First-principles data

With r2SCAN on r2SCAN+rVV10 geometries, we obtain for the adsorbed product of the step O-Ti(NMe2)3* + O3 → O-Ti(NMe2)2(NMeCH2-OOOH)* (earlier: Ti(NMe2)4 binds at O-H and loses NMe2 as HNMe2) on hydroxylated anatase TiO2(001), with 4.7 terminal OH per nm² (coverage 0.78 per nm²) (remark: the real surface's full reconstruction is left out; the product may have lower forms) an E_vac(with adsorbate) − E_vac(without adsorbate) of -0.74 eV. With rev-vdW-DF2, we obtain for PtSSe (S-Pt-Se from the top) on PtSe2 in the AbC BcA stacking (stacking notation starts at the bottom, capitals mark anions, common in-plane lattice imposed on the layers) (remark: not checked against measurements) a ΔV (top vacuum − bottom vacuum) of -697.1 mV, an in-plane rigid-layer mode frequency of 12.3 cm-1 and an out-of-plane rigid-layer mode frequency of 26.8 cm-1.